Crystal; Space group; Functional; Remark; LO phonon at Γ [cm⁻¹]; expt.
Nd2Zr2O7; Fd-3m; B3LYP; the highest of several; 664; -
tetragonal Na3SbS4; P-42_1c, no. 114; BLYP; the highest of several in any direction; 361; -
SiP2O7; Pa-3; GGA-PBEsol; the highest of several; 1315; -
rock-salt EuS; Fm-3m; r2SCAN+D3; the same as its TO mode, since it is a metal in this method; 205; zone-centre LO phonon = 266.5 cm⁻¹ (cubic, IR measurement)